Formula & Method & Remark & Energy of reaction with all species adsorbed separately [eV] \\
\hline
reaction CH$_{2}$C(CH$_{2}$)CH$_{2}$O* + O* → CH$_{2}$C(CH)CH$_{2}$O* + OH* on the Ru(10$\bar{1}$5) surface & rev-vdW-DF2 & not checked against measurements & 0.32 \\
loss of one Cl atom from adsorbed CH$_{3}$Cl to the Mo(321) surface, leaving CH$_{3}$* and Cl* & optB88-vdW//rev-vdW-DF2 & not checked against measurements & -2.75 \\